## ordered Ag2Te0.5Se2.5 (space group P1)
DFT (r2SCAN) results
crystal density: 6.02 g cm⁻³
energy above the convex hull of competing phases: 62 meV per atom
atomization energy per atom: 2.67 eV atom⁻¹